Computed values

| crystal | method | remark | lowest hopping diffusion barrier [eV] |
|---|---|---|---|
| a single Cr adatom on Al(111) | RPBE | the same calculation in r2SCAN+rVV10 missed its lab check on barriers | 0.016 |